First-principles data

With HSE06 on r²SCAN geometries, we obtain for an additional tungsten atom in the amorphous HfAl₂O₅ matrix (charge state +5, EF at midgap, averaged over the lowest-energy site of each cell) (remark: not checked against measurements; a learned potential made the glass) an E_sol (ref. free W atom) of -5.37 eV.

Calculations on Mo on Si's site in TiSi (space group Pnma) (rich limits set by the pure elements or spontaneous vacancies, ignoring other compounds) with RPBE on r²SCAN geometries (remark: not checked against measurements) yield a dissolution energy of Mo from bulk Mo (Ti-rich) of 1.25 eV and a dissolution energy of Mo from bulk Mo (Si-rich) of 2.72 eV.

Calculations on Ca on Rh's site in RhSi (space group Pnma) (rich limits set by the pure elements or spontaneous vacancies, ignoring other compounds) with RPBE on r²SCAN geometries (remark: not checked against measurements) yield a dissolution energy of Ca from bulk Ca (Rh-rich) of 3.41 eV and a dissolution energy of Ca from bulk Ca (Si-rich) of 1.83 eV.

With PBEsol on r²SCAN geometries, we obtain for substitutional K (K_{Ta}) in cubic Ta (tantalum) (space group #229) (remark: not checked against measurements; may not be converged with the cell's size) a dissolution energy of K, referenced to bulk K of 6.18 eV.

Calculations on an Au-for-Ru substitution (Au_{Ru}) in tetragonal Al3 Ru2 (space group #139) (chemical potentials bounded by the elemental phases or spontaneous vacancy formation, competing compounds not considered) with PBEsol on r²SCAN geometries (remark: not checked against measurements) yield a dissolution energy of Au from bulk Au (Ru-rich) of 0.48 eV and a dissolution energy of Au from bulk Au (Al-rich) of -1.20 eV.

Calculations on an extra W atom in porous organosilicate glass (SiCOH) with two methyl groups to three Si (charge +2, Fermi level at mid-gap, mean over cells' lowest sites) with PBEsol on r²SCAN geometries (remark: not checked against measurements; the glass is a bond-switching model) yield a dissolution energy relative to bulk W of 7.68 eV and an E_sol (ref. free W atom) of -1.47 eV.

With r²SCAN+rVV10 on r²SCAN geometries, we obtain for an extra W atom in hydrogenated amorphous silicon, with 10% H (charge 0, mean over cells' lowest sites) (remark: not checked against measurements; a learned potential made the glass) a dissolution energy relative to bulk W of 0.19 eV and an E_sol (ref. free W atom) of -8.16 eV.

With r2SCAN, we obtain for interstitial Sb (Sbᵢ) in trigonal Ta₂N (ditantalum nitride) (space group #162) (remark: not checked against measurements) a dissolution energy of Sb, referenced to bulk Sb of 9.03 eV.